First-principles data

PBEsol run on C14 SrMg2, Hf on the Sr site (HfSr), 1 out of 12 finished: density of states within about 0.4 eV of the Fermi level = 0.789 states/eV per atom
PET-OMat-S (machine-learned potential) run on MnFeGe4 (space group I422, No. 97) finished: energy of formation = -0.06 eV/atom
rev-vdW-DF2 run on TiSn2Se6 (space group R-3, No. 148) finished: density of states within about 0.2 eV of the Fermi level = 0.455 states/eV per atom
PET-MAD-S 1.6+D3(BJ) (machine-learned potential) run on Bi4Sb2Te9 (space group Cm, No. 8) finished: volume = 34.3 Å³/atom